Formula  Space group  Case  Method  Remark  Result
hydroxylated (101) face of α-cristobalite SiO2 with 4.9 OH nm⁻² present as single silanols  -  band of the symmetric Si-C stretch of CH3 bonded to Si (mixed with the symmetric Si-O stretch of O bonded to two Si; one mode per cell) at the reacting site before the step O-SiMe3* + SiH2Cl2 → O-SiH2Cl* + SiMe3Cl (earlier: SiMe3(NMe2) binds at O-H and loses NMe2 as HNMe2), 1.6 nm² supercell  r2SCAN+rVV10  less sure, as it couples to atoms that were held  participation of the named motion in the band 72 %
hydroxylated (0001) surface of wurtzite ZnO with 5.6 bridging OH groups per nm²  -  C atom (in CHO2; bonded to H and 2 O) of the adsorbed product of the step OH* + HCOOH → O2CH* + H2O, 0.92 nm⁻² coverage  r2SCAN ΔSCF on r2SCAN+rVV10 geometries  not checked against measurements; the slab has an unscreened polarization field; the product may have lower forms; less sure, as electrons probably drifted into a level that the hole pulls down  C 1s core-electron binding energy shift (ΔCEBE) from C attached to H and 2 O in gaseous HCOOH -3.90 eV; core-hole screening (final-state) term of the C 1s shift relative to C bonded to H and 2 O in gaseous HCOOH -2.47 eV
CHCHCCO* fragmentation step giving CHCHC* + CO* on an Rh(100) slab  -  -  harmonic transition-state theory on optB88-vdW//rev-vdW-DF2  the same calculation in rev-vdW-DF2 missed its lab check on barriers  log10 of the rate constant of the forward reaction in s⁻¹ at 200 °C 7.9; log10 of the rate constant of the forward reaction in s⁻¹ at 300 °C 8.8; log10 of the rate constant of the forward reaction in s⁻¹ at 400 °C 9.5; log10 of the reverse rate coefficient in s⁻¹ per surface site at 300 °C, for unit coverages of the reacting species 3.3
Ti5Si3  P63/mcm  C_i diffusion  PBEsol on rescaled r2SCAN geometries  not checked against measurements; a lower path may have been missed  migration energy Em along [001] excluding zero-point energy 3.60 eV; Em along [001] (incl. r2SCAN ZPE) 3.58 eV
Pt(111)/w-AlN(0001)/Pt(111) capacitor in short circuit  -  8 cation planes thick, fcc Pt strained to fit the film, abrupt single-domain model, with 1 N added for each outermost cation at its top interface, polarized toward the top interface  PBEsol on r2SCAN+rVV10 geometries  not checked against measurements; an electrode reconstructed; an electrode reconstructed in the reference capacitor; includes any change in the interface's reconstruction  uncorrected reaction energy for N uptake by the stoichiometric interface from N2 at 0 K 0.97 eV per N added
monoclinic ZrO2  P21/c  (Si_Zr + O_i) complex, charge -1, spin 1/2, about C1 symmetry, nucleus: Zr with 7 O at 2.08 to 2.21 Å, 3.28 Å from the atom with the most spin  PBEsol on HSE06 geometries  this charge is never the stable one  ⁹¹Zr nuclear quadrupole coupling constant (NQCC) 32.9 MHz; net spin within the atom's Voronoi cell 0.004 electrons
TiN  Fm-3m  F adatom on the (100) surface, surface: vicinal (501) (no reconstruction), step-edge direction: [010], terrace width: 10.5 Å, coverage: 1 F per 8.4 Å of step  r2SCAN+rVV10 on rescaled PBEsol geometries  this method missed its lab check  energetic preference for the best step site over the best terrace site (positive for accumulation at steps) 0.95 eV; shift in step-edge energy per unit length for terrace-to-step transfer of fluorine -112 meV/Å; log₁₀ of the step/terrace Boltzmann population ratio per site at 25 °C (lowest-energy site of each, dilute limit) 16.1; log₁₀ of the step/terrace Boltzmann population ratio per site at 200 °C (lowest-energy site of each, dilute limit) 10.1; log₁₀ of the step/terrace Boltzmann population ratio per site at 400 °C (lowest-energy site of each, dilute limit) 7.1
amorphous Ga-Zn mixed oxide with a molar Ga-to-Zn ratio of 1:2  -  O atom (bonded to 1 Ga and 2 Zn at 1.82 to 1.93 Å), defect-free quenched configuration #7  DFT (r2SCAN)  such values missed their lab check; a learned potential made the glass  oxygen-17 quadrupolar coupling C_Q 5.05 MHz; electric-field-gradient (EFG) asymmetry η 0.37